Calculated properties

r²SCAN+rVV10 predicts that WVCsCl7 (space group P4_2/mmc, tetragonal) has an average volume per atom of 25 Å3/atom.
HSE predicts that BaZrB2O6 (space group C2/c, monoclinic) has a calculated E_gap of 5.3 eV.